Calculated properties

According to derived from AMSET without the carriers' screening of phonons (r2SCAN's bands fitted to HSE06's, with spin-orbit coupling), and from the phonons' Boltzmann equation (r2SCAN+rVV10), hexagonal ordered InSe0.75S0.25 (space group P63mc) has an n-type zT_max at 600 K with κ_lat extrapolated from 300 K of 0.078.

At the BSE on r2SCAN level, beta-K2SO4-type Ba2SiO4 shows an O K-edge linear dichroism of 1.71 Mb and a BSE core-exciton binding energy of the first O K-edge peak of 0.7 eV.

According to r2SCAN+rVV10, without spin-orbit coupling, over all directions, KTlSiSe3 (space group C2/m) has a me* of 0.95 m_0.

According to r2SCAN+rVV10, orthorhombic MgB2O4 (space group Pbcn) has a lowest optical phonon frequency of 90 cm^-1, a max. Gamma-point phonon frequency (incl. LO/TO splitting) of 1609 cm^-1, a total bandwidth of hyperbolic dispersion of 683 cm^-1 and a wavenumber of the lowest infrared-active vibration of 90 cm^-1.

According to r²SCAN, WRu4Ga3 (space group R-3m) has a formation enthalpy of -0.34 eV/atom.

According to MPB, on r2SCAN with the gap of HSE06, cubic double perovskite Ba2MgWO6 has a smallest centre-to-centre separation of a waveguide pair at λ = 450 nm of 701 nm.

At the r²SCAN level, cubic Zr4GeSb3 (space group Pm-3m) shows a V/N of 23.9 A^3/atom.

At the r²SCAN level, orthorhombic NiCuAl (space group Cmcm) shows a ρ of 7.09 g/cm3, a decomposition energy ΔEd (compound minus competing phases) of 37 meV atom⁻¹, an E_coh per atom of 4.46 eV/atom and a DOS at the Fermi level of 0.26 per eV per atom.